Simulation summary

DFT-PBEsol gives HfTaPt<sub>6</sub> (P6<sub>3</sub>/mmc) a compression modulus of 275 GPa. DFT-r2SCAN predicts that RaSr<sub>2</sub>MgSi<sub>2</sub>O<sub>8</sub> (P-3m1) has a modulus of rigidity of 68 GPa and an E-modulus of 170 GPa. DFT-HSE06 predicts that HfTiO4 (P21212) has a calculated lowest direct bandgap of 4.34 eV. r2SCAN+rVV10 gives LiTl<sub>4</sub>F<sub>5</sub> (I4/m) a density ρ of 8.78 g/cm3, an E<sub>compound</sub> − E<sub>competing</sub> phases of 5 meV/atom and an E<sub>coh</sub> of 3.69 eV/atom. DFT-r2SCAN gives Hf<sub>4</sub>ZrN<sub>5</sub> (R-3m) a modulus of rigidity of 164 GPa and an E-modulus of 411 GPa. AMSET (r2SCAN's bands fitted to HSE06's, with spin-orbit coupling) predicts that BaSe<sub>2</sub>S (P-42<sub>1</sub>m) has a μ<sub>h</sub> (AMSET, 300 K) of 3 cm² V⁻¹ s⁻¹, a peak thermoelectric power factor (PF) for holes calculated with AMSET at 300 K of 18.9 μW/(cm K²), a thermoelectric power from AMSET for 10¹⁹ holes/cm³ at 300 K of 371 uV/K, a ZT_max (p-type, T = 300 K, κ<sub>ph</sub> assumed) of 0.27, an AMSET-calculated p-type mobility at 300 K along the axis with the second-highest mobility of 3 cm² V⁻¹ s⁻¹ and a hole POP scattering rate at 300 K (undoped crystal) of 279.9 per ps. DFT-r2SCAN predicts that Ba<sub>7</sub>Au<sub>5</sub> (C2/m) has a density ρ of 6.62 g/cm3, an E<sub>compound</sub> − E<sub>competing</sub> phases of 14 meV/atom, an E<sub>coh</sub> of 3.28 eV/atom and a density of states at the Fermi level of 0.64 per eV per atom. G0W0 from r2SCAN gives Hf<sub>3</sub>GeN (Cmcm) a G0W0 electron lifetime at 2 eV of 8.9 fs, a G₀W₀ IMFP for 2 eV electrons of 3.9 nm, a G₀W₀ IMFP for 5 eV electrons of 0.7 nm, a hot-hole lifetime at 2 eV (G0W0) of 5.0 fs and a hot-hole inelastic mean free path λ<sub>h</sub> at 2 eV from one-shot GW of 1.3 nm. r2SCAN with the gap of HSE06, with independent particles predicts that AgCuNiSnO<sub>4</sub> (P2/m) has an extinction coefficient κ of the film at a wavelength of 248 nm of 1.26 and a film refractive index at 248 nm of 2.72. strained cells' stresses (r2SCAN) predicts that ZnInAsSe (R3m) has a longitudinal modulus C<sub>L</sub> as entered in AMSET of 96 GPa. DFT-r2SCAN gives Nb<sub>3</sub>C (Pmmn) a modulus of rigidity of 90 GPa and an E-modulus of 237 GPa. DFT-r2SCAN gives Sr<sub>2</sub>PdCd<sub>3</sub> (Cm) (spin-orbit: if heavy) a r2SCAN square-wire resistivity ρ (w = 8 nm, T = 300 K, any SOC correction included) of 31.8 μΩ-cm.